Mo5Sb2P4 in P-6m2 by r²SCAN => mean atomic volume 18 Å3/atom
AlCuLaLi in F-43m by r²SCAN => calculated density 5.04 g/cm3, energy above the convex hull of competing phases 27 meV/atom, atomization energy per atom 3.51 eV atom⁻¹, density of states at the Fermi level 0.10 per eV per atom
(010) BMn3 surface in Cmcm by r²SCAN => electron work function 4.5 eV
ordered Mg0.5Hg0.5SiO3 in C2/c by r²SCAN => calculated density 5.44 g/cm3, energy above the convex hull of competing phases 9 meV/atom, atomization energy per atom 5.37 eV atom⁻¹
Zr3TaC4 in C2/m by r²SCAN => mean atomic volume 12 Å3/atom
(201) GaGe5Ta3 surface in C2, slab: large by r²SCAN => E_ad of H using r²SCAN -0.42 eV, E_ad of N using r²SCAN -1.13 eV, E_ads(H) − E_ads(N) (r2SCAN) 0.71 eV
Ca3Sc8ThO16 in Pmn21 by r²SCAN => calculated density 4.81 g/cm3, energy above the convex hull of competing phases 63 meV/atom, atomization energy per atom 6.82 eV atom⁻¹, density of states at the Fermi level 0.17 per eV per atom
PdAu6In in I4/mmm by r²SCAN => E_f -0.2 eV atom⁻¹
Ni6O17V2W2 in R32 by r2SCAN+U+rVV10 => calculated density 5.87 g/cm3, energy above the convex hull of competing phases 161 meV/atom
LiBiF6 (lithium hexafluorobismuthate) in R-3 by HSE06+D3 => E_f -2.2 eV atom⁻¹
Ge2Hf13N12 in R-3m by r²SCAN => mean atomic volume 12 Å3/atom
InKSb4Ta3 in P6/mmm by r²SCAN => magnetic moment 0.0 Bohr magnetons per atom
SiTiZr in I4/mmm by RPA on RPBE's orbitals, for PBEsol's lowest face => γ_RPA 2.11 J/m^2
Ti7TcO16 in P21/m by r²SCAN => elastic shear modulus 62 GPa, E 169 GPa
Al39Sc2Ti19 in Pmmm by r²SCAN => maximum on-site magnetic moment 0.94 μB, spontaneous magnetization 0.03 T, magnitude of the spin polarization at the Fermi level 4 %, energy by which FM order is favored over the best competing order 10 meV per magnetic atom
Bi3Cu(PO4)3Cl in P21/m by HSE06 => mean atomic volume 17 Å3/atom
Ge4HfTa2Y2 in P41 by r²SCAN => magnetic moment 0.0 Bohr magnetons per atom
AlMgN4TaW in Pmn21 by r²SCAN => bulk modulus B 300 GPa
KY3O4F2 in P-3m1, (01-11) surface by r2SCAN+rVV10 => E_surf 0.9 J/m^2
ScTe2 in P-3m1 by rev-vdW-DF2 => calculated band gap E_g 0.0 eV
Ni5Pt4 in I4/mmm by r²SCAN => mean atomic volume 13 Å3/atom
BInTi in P-6m2 by r²SCAN => mean atomic volume 15 Å3/atom
Ba2PbO4 (barium orthoplumbate) in Pbam, element: O, temperature: 1200, vacancies: 2 by PET-OMAD corrected by PBEsol, by classical dynamics => base-10 logarithm of the oxygen tracer diffusivity D* (or its upper bound) at 1200 K and 2% vacancies on the O sublattice, by MD using a DFT-corrected machine-learning potential -6.14 cm²/s, log₁₀ of the MD-simulated 1200 K O ionic conductivity σ (O vacancy fraction 2%, DFT-corrected machine-learning potential, may be an upper limit) -0.61 S/cm, activation energy for O diffusion with 2% O vacancies from MD with a DFT-corrected potential 1.03 eV
(001) F6Na3Tl surface in P21/c by r2SCAN+rVV10 (remark: about 0.9 eV more on a face of like energy) => semi-local DFT ionization potential (IP) 7.94 eV, CBM depth below vacuum (semi-local functional) 3.68 eV
(102) C2TaY surface in Pnma by r²SCAN => E_surf 1.8 J/m^2
MoRh2 in Cmcm by r²SCAN => E_f -0.3 eV atom⁻¹
Ga6Ni17O26 in P1 by r2SCAN+U => magnetic moment 0.1 Bohr magnetons per atom
ordered Zr3Ge0.5Si0.5 in Amm2 by r²SCAN (remark: the magnetic order is undecided) => magnetic moment 0.1 Bohr magnetons per atom
Zn3BeTe4 in Pmn21, (230) surface by r2SCAN+rVV10 => E_surf 0.4 J/m^2
(100) CaCoSi2 surface in Pbcm, no spin by r²SCAN => E_surf 1.2 J/m^2
Fe7SiZr4 in P-3m1 by r²SCAN => bulk modulus B 142 GPa
AlMn2W in Fm-3m by r²SCAN => E_f -0.1 eV atom⁻¹